Calculated properties

pristine Ru(0001), surface Ru atom (bonded to 9 Ru, and to Cl of the adsorbate; level with the adsorbate-free surface's top heavy atom; one of 3 alike) beside reacted AlCl3 (split into AlCl2 (on Ru) and Cl (on Ru)), 0.99 nm⁻² coverage by PBEsol ΔSCF on r2SCAN+rVV10 geometries (remark: its lab check passed, but had no case like this; other products may be lower) => EB(Ru 3d5/2) (EF = 0, calibrated to one experimental line) 279.77 eV, ΔBE(Ru 3d5/2) vs. the substrate peak -0.22 eV